Relaxed structures from a DFT study of interstitial H in amorphous In-Ta oxide (In:Ta = 5:1)

They can include metastable forms and reference structures, such as a clean host or a free molecule. Learned potentials proposed many of the starting structures, and made any amorphous part.

A periodic cell (HIn50O100Ta10, charge -1), relaxed in r2SCAN:
161
Lattice="12.7483 0 0 0 12.7483 0 0 0 12.7483" pbc="T T T"
In 6.352 11.128 0.098
O 4.557 6.637 0.19
O 0.059 6.674 0.283
O 12.501 0.82 0.354
O 7.766 6.71 0.448
In 4.187 8.697 0.506
O 3.989 10.729 0.53
O 0.251 9.547 0.562
In 8.486 8.782 0.681
O 1.694 2.693 0.898
O 10.913 11.396 0.966
In 0.251 11.669 1.097
Ta 12.411 2.503 1.309
In 4.734 4.688 1.392
O 8.061 10.754 1.413
O 2.562 5.187 1.499
O 4.717 2.563 1.612
O 10.456 8.166 1.574
O 2.564 7.909 1.697
O 3.353 0.078 1.754
In 11.332 6.135 1.808
In 9.391 12.407 1.931
In 5.983 1.007 2.065
In 8.935 3.134 2.078
O 12.636 4.383 2.107
O 8.059 1.196 2.151
O 10.773 2.141 2.16
O 6.978 4.193 2.179
O 5.666 11.695 2.212
O 1.641 10.933 2.434
In 2.876 1.944 2.481
O 4.829 9.312 2.504
O 9.549 5.274 2.574
In 7.427 6.315 2.568
In 0.948 8.856 2.646
Ta 3.632 11.017 2.639
O 7.978 8.391 2.823
O 0.562 1.526 2.882
O 5.306 6.181 2.919
Ta 1.553 4.953 3.099
O 0.141 6.818 3.201
In 6.708 10.102 3.24
O 3.26 3.837 3.425
In 3.865 7.568 3.479
In 10.012 8.969 3.486
O 10.045 11.083 3.565
O 2.81 9.38 3.978
In 6.58 3.632 4.141
O 5.894 1.636 4.204
O 12.11 9.116 4.176
O 2.359 6.194 4.28
O 4.06 11.718 4.297
O 8.726 3.21 4.41
O 7.58 11.544 4.44
O 1.093 3.613 4.463
O 2.591 1.346 4.664
O 7.496 5.723 4.714
Ta 0.537 1.324 4.797
In 9.585 5.229 4.754
O 10.183 7.324 4.803
O 11.68 5.313 4.934
O 0.221 12.302 4.911
O 9.416 0.611 5.03
O 5.78 9.368 5.054
O 11.52 2.273 5.273
Ta 12.216 7.204 5.259
Ta 9.469 11.442 5.373
In 3.241 3.335 5.495
In 6.835 0.357 5.55
O 5.266 4.235 5.627
O 8.778 9.546 5.605
O 4.192 7.431 5.833
O 1.091 8.265 5.755
In 3.854 9.712 5.827
In 0.275 10.344 5.819
Ta 9.729 2.275 5.934
In 5.98 6.361 6.047
In 3.639 0.074 6.056
In 0.11 4.072 6.227
O 10.959 10.9 6.337
In 2.375 6.638 6.436
O 2.32 11.114 6.421
O 0.967 1.964 6.592
O 9.87 4.121 6.648
In 6.917 9.997 6.627
O 0.317 6.125 6.75
O 5.513 11.845 6.678
O 7.626 1.963 6.788
O 2.344 4.569 6.935
O 11.42 7.944 6.912
O 8.266 11.898 6.925
O 4.168 2.012 6.958
In 9.382 8.031 6.957
O 7.179 7.818 7.133
In 6.01 3.168 7.385
O 10.136 1.527 7.652
O 6.049 5.228 7.939
O 12.474 12.353 7.853
O 4.498 9.71 8.015
O 0.249 9.846 7.963
In 12.322 1.575 8.263
O 12.409 3.681 8.26
O 9.243 6.375 8.271
In 1.617 11.589 8.419
O 3.663 12.506 8.385
In 10.6 4.863 8.545
In 8.466 0.492 8.578
O 2.103 7.092 8.586
In 0.007 7.863 8.612
In 11.246 10.881 8.611
O 9.694 9.331 8.708
O 6.96 10.328 8.767
In 7.279 6.628 8.919
Ta 5.184 11.409 8.903
In 3.366 1.815 8.997
In 1.425 5 9.014
O 6.404 0.185 9.132
O 1.45 0.911 9.277
O 5.563 2.844 9.397
O 12.235 5.951 9.497
In 3.489 8.423 9.531
O 3.055 3.828 9.561
O 9.554 11.7 9.614
O 2.4 10.218 9.727
O 5.003 6.979 9.91
Ta 8.363 9.859 10.016
In 4.959 4.783 10.074
O 11.327 1.581 10.267
O 8.324 1.847 10.276
O 10.046 4.175 10.431
O 7.633 8.143 10.378
O 12.532 8.567 10.578
O 7.034 5.413 10.709
O 4.889 11.253 10.702
O 12.134 11.441 10.711
In 6.171 1.452 10.839
In 0.383 0.613 11.1
O 3.852 1.431 11.062
H 1.129 2.39 11.164
Ta 9.885 2.279 11.343
O 1.496 5.096 11.284
O 7.842 11.122 11.332
In 1.187 9.928 11.367
In 12.108 5.193 11.528
O 2.764 8.336 11.601
In 6.198 7.144 11.746
O 9.72 9.405 11.71
In 10.248 11.598 11.714
In 2.632 3.245 11.824
In 8.75 5.265 11.889
O 4.497 4.144 12.033
O 1.646 11.922 12.112
O 10.473 6.267 12.338
In 3.648 12.533 12.31
O 9.674 0.758 12.42
O 11.647 3.306 12.448
In 11.479 8.306 12.359
O 5.9 0.428 12.616
O 8.883 3.366 12.707
In 2.15 6.602 12.71
O 6.303 9.021 12.74

A periodic cell (HIn50O100Ta10, charge -1), relaxed in HSE06:
161
Lattice="12.7483 0 0 0 12.7483 0 0 0 12.7483" pbc="T T T"
In 6.34 11.123 0.112
O 4.558 6.652 0.172
O 0.06 6.677 0.283
O 12.546 0.823 0.372
O 7.767 6.709 0.443
In 4.186 8.701 0.499
O 4.027 10.736 0.517
O 0.23 9.546 0.556
In 8.469 8.768 0.686
O 1.724 2.71 0.904
O 10.901 11.427 0.977
In 0.247 11.654 1.078
Ta 12.439 2.522 1.297
In 4.732 4.692 1.379
O 8.038 10.732 1.416
O 2.587 5.204 1.51
O 10.444 8.153 1.568
O 3.346 0.078 1.739
O 4.746 2.576 1.668
O 2.568 7.922 1.689
In 11.35 6.131 1.814
In 9.357 12.341 1.976
In 6.012 1.009 2.061
O 8.092 1.182 2.121
O 10.809 2.229 2.15
In 8.95 3.135 2.067
O 12.676 4.402 2.098
O 7.012 4.185 2.199
O 5.665 11.708 2.228
O 1.652 10.918 2.401
In 2.89 1.941 2.481
O 4.834 9.324 2.496
O 9.563 5.29 2.576
In 7.432 6.306 2.565
Ta 3.638 11.028 2.632
In 0.963 8.856 2.658
O 7.973 8.388 2.829
O 0.576 1.563 2.892
O 5.312 6.185 2.875
Ta 1.576 4.95 3.105
O 0.136 6.827 3.213
In 6.702 10.102 3.253
O 3.236 3.824 3.444
In 3.879 7.567 3.457
In 10.019 8.948 3.474
O 10.023 11.042 3.588
O 2.825 9.372 3.967
In 6.6 3.609 4.146
O 5.946 1.617 4.194
O 12.115 9.118 4.174
O 2.376 6.212 4.255
O 4.019 11.73 4.288
O 8.738 3.211 4.414
O 7.591 11.548 4.429
O 1.084 3.639 4.485
O 2.591 1.362 4.682
O 7.489 5.718 4.71
Ta 0.539 1.339 4.8
In 9.571 5.235 4.752
O 10.177 7.347 4.82
O 11.642 5.331 4.933
O 0.234 12.32 4.921
O 9.43 0.598 5.046
O 5.763 9.415 5.067
O 11.512 2.271 5.277
Ta 12.208 7.212 5.257
Ta 9.449 11.431 5.398
In 3.229 3.339 5.519
In 6.838 0.344 5.558
O 5.281 4.202 5.625
O 8.756 9.553 5.67
O 4.211 7.415 5.814
O 1.081 8.277 5.758
In 3.836 9.711 5.817
In 0.259 10.353 5.825
Ta 9.724 2.272 5.938
In 3.625 0.073 6.06
In 5.979 6.324 6.064
In 0.062 4.077 6.21
O 10.954 10.906 6.338
In 2.379 6.648 6.41
O 2.314 11.107 6.425
O 0.951 1.973 6.591
O 9.875 4.112 6.652
O 0.344 6.113 6.684
In 6.897 9.957 6.654
O 5.501 11.864 6.675
O 7.614 1.968 6.778
O 2.382 4.598 6.947
O 11.424 7.898 6.936
O 8.253 11.91 6.929
O 4.151 2.014 6.978
In 9.392 8.034 6.985
O 7.175 7.788 7.134
In 5.998 3.151 7.399
O 10.127 1.525 7.652
O 6.066 5.208 7.938
O 12.469 12.356 7.888
O 4.491 9.711 8.012
O 0.214 9.851 7.961
O 12.407 3.689 8.237
In 12.325 1.583 8.262
O 9.245 6.37 8.273
In 1.61 11.579 8.419
O 3.646 12.504 8.374
In 10.604 4.864 8.545
In 8.469 0.491 8.583
O 2.091 7.102 8.565
In 0.012 7.874 8.623
In 11.236 10.891 8.627
O 9.689 9.337 8.725
O 6.953 10.327 8.766
In 7.289 6.607 8.918
Ta 5.178 11.417 8.878
In 3.347 1.806 9.013
In 1.444 5.005 8.99
O 6.407 0.182 9.126
O 1.443 0.902 9.289
O 5.576 2.849 9.415
O 12.258 5.942 9.482
In 3.48 8.411 9.528
O 3.055 3.823 9.564
O 9.537 11.692 9.623
O 2.356 10.178 9.706
O 4.981 6.958 9.916
Ta 8.352 9.86 10.024
In 4.96 4.772 10.093
O 11.347 1.604 10.259
O 8.33 1.838 10.276
O 10.036 4.178 10.415
O 7.616 8.146 10.356
O 12.515 8.565 10.585
O 7.039 5.428 10.717
O 4.849 11.269 10.659
O 12.104 11.447 10.732
In 6.168 1.426 10.827
In 0.367 0.601 11.102
O 3.857 1.421 11.062
H 1.146 2.378 11.161
Ta 9.893 2.289 11.326
O 1.509 5.113 11.28
O 7.817 11.106 11.336
In 1.178 9.909 11.366
In 12.13 5.207 11.522
O 2.758 8.338 11.602
In 6.197 7.148 11.737
O 9.7 9.406 11.724
In 10.233 11.597 11.727
In 2.623 3.254 11.818
In 8.761 5.27 11.885
O 4.482 4.143 12.043
O 1.641 11.899 12.093
O 10.486 6.266 12.313
In 3.635 12.526 12.299
O 9.705 0.77 12.382
O 11.69 3.321 12.432
In 11.465 8.3 12.36
O 5.902 0.419 12.609
O 8.913 3.379 12.698
In 2.152 6.604 12.717
O 6.298 9.017 12.729

A periodic cell (HIn50O100Ta10, charge -1), relaxed in r2SCAN:
161
Lattice="12.7483 0 0 0 12.7483 0 0 0 12.7483" pbc="T T T"
O 8.889 3.377 0.064
In 6.486 11.159 0.057
O 12.475 0.803 0.234
In 5.952 3.386 0.226
O 12.711 6.661 0.251
O 4.917 6.621 0.375
O 7.816 6.777 0.472
In 4.2 8.633 0.484
O 0.255 9.515 0.566
O 3.662 10.607 0.551
O 1.653 2.592 0.678
In 8.539 8.82 0.732
In 0.218 11.669 1.024
O 10.9 11.424 1.061
Ta 12.328 2.418 1.289
O 8.151 10.823 1.4
O 2.264 5.178 1.589
O 2.544 7.837 1.642
O 10.497 8.213 1.602
O 3.476 0.084 1.836
In 11.252 6.145 1.773
O 4.86 2.543 1.868
O 6.908 4.28 2.039
In 9.438 12.533 2.029
O 10.672 1.929 2.078
O 12.472 4.275 2.136
O 5.625 11.448 2.128
In 8.838 3.108 2.235
O 7.91 1.171 2.307
In 5.842 0.735 2.352
In 2.767 1.953 2.363
O 1.561 10.987 2.433
O 9.51 5.274 2.546
O 4.766 9.166 2.512
In 7.45 6.334 2.605
In 0.908 8.855 2.576
Ta 3.542 10.882 2.587
O 0.575 1.532 2.826
O 8.005 8.442 2.837
Ta 1.335 4.974 3.147
O 0.131 6.83 3.129
In 6.656 10.033 3.284
In 5.234 4.116 3.355
O 3.138 3.774 3.455
O 5.388 6.273 3.471
In 3.719 7.503 3.472
In 10.029 9.049 3.507
O 10.089 11.171 3.672
O 2.69 9.344 3.904
O 12.14 9.156 4.165
O 4.132 11.463 4.269
O 5.503 1.229 4.442
O 8.941 3.239 4.391
O 2.272 6.137 4.35
O 1.021 3.532 4.523
O 2.542 1.318 4.623
O 7.542 11.397 4.613
In 9.621 5.254 4.74
O 7.694 5.984 4.728
Ta 0.531 1.309 4.805
O 11.761 5.335 4.798
O 10.263 7.361 4.774
O 0.218 12.282 4.897
O 9.295 0.623 5.032
O 5.811 9.235 5.087
O 11.509 2.19 5.192
Ta 12.231 7.24 5.242
O 5.121 4.191 5.446
Ta 9.592 11.478 5.507
In 6.997 0.403 5.588
In 3.087 3.286 5.57
In 3.928 0.173 5.75
O 8.997 9.61 5.682
In 6.001 6.53 5.787
O 1.107 8.275 5.766
In 3.87 9.69 5.785
In 0.343 10.34 5.756
Ta 9.74 2.304 5.898
O 4.097 7.488 5.904
In 12.726 4.091 6.226
O 2.412 11.15 6.325
In 2.337 6.603 6.478
O 0.883 1.853 6.649
O 10.052 4.132 6.638
In 6.968 10.09 6.561
O 11.119 11.255 6.56
O 7.715 2.034 6.82
O 0.217 6.16 6.768
O 5.558 11.911 6.783
O 11.453 8.08 6.876
O 4.097 2.002 6.963
O 2.184 4.54 6.96
In 9.415 8.028 6.986
O 8.333 11.943 6.989
O 7.23 7.933 7.091
In 5.994 3.247 7.157
O 10.285 1.498 7.627
O 6.028 5.315 7.728
O 0.317 9.92 7.924
O 4.459 9.798 8.056
O 9.205 6.365 8.237
O 12.382 3.757 8.268
In 1.921 11.321 8.336
In 12.349 1.689 8.381
In 8.558 0.561 8.611
In 10.561 4.888 8.576
O 2.079 7.077 8.596
In 0.003 7.888 8.587
O 9.828 9.35 8.747
O 7.01 10.368 8.747
O 3.624 12.56 8.657
In 7.219 6.672 8.805
In 11.42 10.961 8.791
O 0.235 12.503 8.767
Ta 5.242 11.474 8.948
In 3.428 1.913 9.024
In 1.354 4.977 9.025
O 6.471 0.223 9.249
O 5.557 2.882 9.216
O 3.118 3.988 9.514
O 12.173 6.01 9.496
In 3.55 8.348 9.501
O 9.632 11.738 9.603
O 2.457 10.066 9.83
In 5.008 4.808 9.944
O 5.094 7.002 9.891
Ta 8.435 9.886 9.944
O 1.402 1.971 9.986
O 8.44 1.938 10.233
O 11.298 1.543 10.33
O 7.688 8.169 10.284
O 10.084 4.207 10.491
O 12.615 8.556 10.571
O 7.059 5.442 10.663
O 4.955 11.189 10.748
In 6.277 1.609 10.876
In 0.33 0.409 10.96
O 12.017 11.266 10.956
O 3.884 1.536 11.142
O 1.34 4.979 11.277
O 7.947 11.149 11.301
Ta 9.904 2.271 11.423
In 11.975 5.176 11.489
In 1.301 9.819 11.476
In 2.529 3.214 11.63
O 2.827 8.098 11.617
In 6.348 7.238 11.689
O 9.703 9.372 11.726
In 10.124 11.575 11.835
In 8.723 5.252 11.926
O 4.302 4.456 11.983
O 1.685 11.916 12.033
O 10.408 6.313 12.331
In 11.461 8.319 12.299
In 3.716 12.489 12.292
O 9.565 0.756 12.471
O 11.609 3.282 12.451
O 5.8 0.347 12.683
H 4.523 5.771 12.734
In 1.998 6.49 12.745
O 6.278 9.075 12.726

A periodic cell (HIn50O100Ta10, charge -1), relaxed in HSE06:
161
Lattice="12.7483 0 0 0 12.7483 0 0 0 12.7483" pbc="T T T"
O 8.912 3.387 0.057
In 6.482 11.151 0.076
In 5.946 3.35 0.238
O 12.529 0.802 0.253
O 4.915 6.638 0.335
O 12.701 6.655 0.259
O 7.816 6.783 0.465
In 4.195 8.639 0.482
O 0.248 9.502 0.56
O 3.698 10.616 0.554
O 1.678 2.608 0.684
In 8.534 8.816 0.736
In 0.221 11.646 1
O 10.902 11.444 1.054
Ta 12.348 2.424 1.287
O 8.148 10.814 1.394
O 2.291 5.203 1.572
O 2.544 7.849 1.638
O 10.487 8.196 1.605
O 3.457 0.075 1.827
In 11.262 6.133 1.784
O 4.881 2.519 1.897
O 6.908 4.271 2.031
In 9.428 12.497 2.034
O 10.696 1.964 2.063
O 12.507 4.283 2.136
In 8.855 3.106 2.231
O 5.631 11.459 2.161
O 7.937 1.161 2.29
In 5.871 0.73 2.379
In 2.773 1.94 2.361
O 1.562 10.964 2.407
O 9.513 5.278 2.547
O 4.771 9.178 2.507
In 7.45 6.329 2.592
In 0.917 8.848 2.587
Ta 3.541 10.888 2.582
O 0.587 1.564 2.843
O 7.995 8.448 2.834
Ta 1.378 4.978 3.126
O 0.135 6.805 3.152
In 5.229 4.13 3.342
In 6.654 10.034 3.304
O 3.138 3.765 3.436
O 5.387 6.272 3.441
In 3.736 7.514 3.458
In 10.03 9.034 3.5
O 10.07 11.141 3.678
O 2.7 9.338 3.894
O 12.141 9.149 4.161
O 2.312 6.142 4.32
O 4.076 11.482 4.268
O 8.963 3.232 4.384
O 5.526 1.193 4.457
O 1.034 3.566 4.532
O 2.545 1.339 4.643
O 7.554 11.403 4.613
In 9.588 5.253 4.746
O 7.675 5.981 4.706
Ta 0.535 1.327 4.817
O 10.249 7.384 4.784
O 11.686 5.346 4.852
O 0.23 12.305 4.915
O 9.306 0.619 5.051
O 5.795 9.289 5.103
O 11.513 2.21 5.214
Ta 12.209 7.241 5.252
O 5.122 4.165 5.426
Ta 9.571 11.472 5.509
In 7.005 0.39 5.617
In 3.091 3.299 5.571
In 3.946 0.194 5.742
O 8.97 9.616 5.731
In 6.003 6.508 5.799
O 1.086 8.28 5.764
In 3.855 9.696 5.776
In 0.335 10.345 5.757
Ta 9.74 2.308 5.911
O 4.111 7.49 5.891
In 12.73 4.102 6.215
O 2.392 11.113 6.339
In 2.342 6.616 6.45
O 11.104 11.243 6.544
In 6.962 10.076 6.587
O 0.878 1.868 6.652
O 9.987 4.119 6.668
O 0.261 6.149 6.717
O 7.701 2.039 6.812
O 5.549 11.917 6.785
O 11.446 8.013 6.912
O 4.095 2.013 6.971
O 2.224 4.562 6.963
In 9.413 8.041 7.021
O 8.325 11.953 6.996
O 7.225 7.916 7.092
In 5.987 3.247 7.159
O 10.283 1.491 7.628
O 6.059 5.31 7.692
O 0.276 9.927 7.925
O 4.467 9.797 8.07
O 12.384 3.766 8.244
O 9.208 6.373 8.257
In 1.902 11.317 8.337
In 12.353 1.7 8.383
In 8.556 0.563 8.618
In 10.563 4.895 8.573
O 2.076 7.086 8.578
In 0.015 7.902 8.605
O 3.606 12.559 8.643
In 7.219 6.654 8.8
O 9.817 9.36 8.761
O 7.007 10.377 8.752
In 11.402 10.983 8.786
O 0.226 12.508 8.761
Ta 5.229 11.48 8.936
In 3.427 1.91 9.034
In 1.369 4.988 9.007
O 5.554 2.899 9.218
O 6.466 0.227 9.257
O 3.113 3.985 9.529
O 12.193 6.003 9.48
In 3.552 8.338 9.492
O 9.616 11.734 9.605
O 2.412 10.02 9.794
O 5.08 6.976 9.889
O 1.407 1.956 9.99
In 5.005 4.793 9.983
Ta 8.423 9.891 9.95
O 8.456 1.934 10.235
O 11.316 1.561 10.329
O 7.669 8.177 10.265
O 10.099 4.212 10.485
O 12.601 8.546 10.587
O 7.068 5.454 10.668
O 4.913 11.196 10.718
In 6.278 1.604 10.876
O 11.996 11.286 10.95
In 0.327 0.407 10.961
O 3.876 1.533 11.145
O 1.344 4.992 11.275
O 7.943 11.135 11.314
Ta 9.917 2.279 11.417
In 11.983 5.176 11.48
In 1.294 9.801 11.465
In 2.529 3.221 11.63
O 2.822 8.105 11.62
In 6.355 7.246 11.677
O 9.696 9.365 11.739
In 10.117 11.571 11.834
In 8.732 5.253 11.924
O 4.315 4.437 12.002
O 1.685 11.886 12.007
O 10.417 6.302 12.322
In 11.449 8.308 12.308
In 3.712 12.483 12.282
O 9.596 0.761 12.449
O 11.635 3.284 12.448
O 5.789 0.319 12.673
H 4.528 5.782 12.724
In 1.979 6.51 12.742
O 6.265 9.078 12.712

A periodic cell (In50O100Ta10), relaxed in r2SCAN:
160
Lattice="12.7483 0 0 0 12.7483 0 0 0 12.7483" pbc="T T T"
In 2.222 6.519 0.03
In 6.471 11.348 0.025
O 8.548 3.342 0.102
O 4.519 6.632 0.087
O 0.076 6.721 0.229
O 12.527 0.874 0.311
O 7.713 6.748 0.508
In 4.246 8.662 0.512
O 0.186 9.521 0.532
O 3.577 10.584 0.552
O 1.78 2.626 0.716
In 6.428 2.69 0.69
In 8.417 8.828 0.72
In 0.164 11.66 1.01
O 10.838 11.508 1.189
Ta 12.329 2.442 1.39
O 8.094 10.877 1.422
O 3.166 0.036 1.646
O 2.331 5.221 1.645
O 10.46 8.201 1.589
O 2.567 7.933 1.742
In 11.299 6.171 1.799
O 5.543 11.632 1.933
In 9.317 12.561 2.15
O 7.832 1.349 2.228
O 10.682 1.992 2.186
O 4.984 2.268 2.233
O 6.937 4.22 2.198
O 12.529 4.321 2.163
In 2.801 1.888 2.43
In 8.934 3.208 2.377
In 0.855 8.859 2.522
O 4.807 9.283 2.524
O 1.481 10.932 2.459
O 9.526 5.313 2.593
In 7.414 6.349 2.642
Ta 3.493 10.958 2.563
O 7.959 8.487 2.834
O 0.569 1.653 2.917
In 5.989 0.568 3.094
Ta 1.408 5 3.184
O 0.159 6.852 3.155
In 6.655 10.167 3.222
In 5.165 4.167 3.345
O 5.362 6.31 3.417
O 3.103 3.755 3.473
In 3.753 7.63 3.539
In 9.999 9.052 3.461
O 9.998 11.129 3.739
O 2.824 9.539 4.022
O 4.198 11.891 4.052
O 12.124 9.16 4.16
O 7.358 11.932 4.184
O 2.348 6.17 4.372
O 8.976 3.259 4.511
O 2.531 1.36 4.633
O 1.034 3.639 4.705
In 9.575 5.306 4.82
O 11.671 5.422 4.777
O 7.652 5.985 4.752
O 10.199 7.45 4.838
Ta 0.527 1.321 4.903
O 0.198 12.291 4.898
O 5.571 1.441 5.015
O 9.461 0.609 5.149
O 5.847 9.486 5.086
Ta 12.221 7.287 5.236
O 11.559 2.241 5.36
O 5.046 4.288 5.459
In 2.999 3.349 5.64
Ta 9.671 11.473 5.594
O 1.127 8.285 5.736
O 8.814 9.703 5.707
In 0.39 10.346 5.737
In 3.832 0.205 5.866
In 5.955 6.369 5.873
O 4.155 7.534 5.921
In 3.934 9.74 5.882
In 6.968 0.275 5.953
Ta 9.696 2.301 6.034
In 12.498 4.146 6.241
O 2.466 11.217 6.347
In 2.371 6.613 6.51
O 11.168 11.155 6.568
O 0.992 1.682 6.74
O 10.148 4.15 6.715
O 0.262 6.161 6.72
In 6.911 9.923 6.771
O 5.463 11.754 6.827
O 7.81 2.042 6.909
In 9.415 8.043 6.949
O 11.463 8.065 6.905
O 3.944 2.041 7.028
In 5.947 3.143 7.016
O 8.332 11.873 7.042
O 7.221 7.836 7.106
O 2.376 4.612 7.181
O 10.305 1.479 7.74
O 6.157 5.19 7.754
O 0.369 9.889 7.904
O 4.515 9.729 8.131
O 9.283 6.38 8.243
O 12.423 3.758 8.292
In 12.373 1.658 8.397
In 1.875 11.346 8.358
O 2.073 7.077 8.638
In 0.037 7.824 8.57
In 8.655 0.483 8.746
In 10.608 4.898 8.703
O 3.625 12.544 8.661
In 7.294 6.628 8.846
O 9.749 9.3 8.757
O 6.971 10.316 8.878
O 0.158 12.424 8.879
In 3.245 1.919 9.008
Ta 5.191 11.441 9.012
O 6.482 0.143 9.083
O 5.559 2.786 9.066
In 1.461 4.909 9.142
In 11.504 10.743 9.058
O 12.271 5.972 9.636
In 3.539 8.305 9.57
O 9.68 11.645 9.664
O 3.255 3.961 9.794
O 5.094 6.909 9.834
O 2.532 10.133 9.842
O 1.289 1.974 9.872
In 5.228 4.681 9.941
Ta 8.436 9.821 10.036
O 8.334 1.889 10.313
O 11.217 1.567 10.389
O 7.672 8.114 10.366
O 12.397 8.813 10.407
In 6.074 1.559 10.642
O 10.011 4.194 10.57
O 7.126 5.438 10.666
O 5.017 11.373 10.89
In 0.277 0.465 11.008
O 3.77 1.366 11.059
O 11.937 11.355 11.165
O 7.953 11.194 11.333
O 1.499 4.913 11.416
Ta 9.845 2.287 11.454
In 1.277 9.828 11.451
In 12.119 5.137 11.636
O 2.7 8.216 11.596
In 6.204 7.151 11.727
In 2.897 3.226 11.835
O 9.663 9.36 11.771
O 5.196 3.522 11.886
In 8.715 5.272 12.013
In 10.035 11.608 11.966
O 1.592 11.893 12.003
In 11.445 8.297 12.283
In 3.579 12.451 12.303
O 10.463 6.255 12.413
O 6.138 0.746 12.53
O 9.556 0.824 12.579
O 11.463 3.318 12.575
O 6.308 9.131 12.69
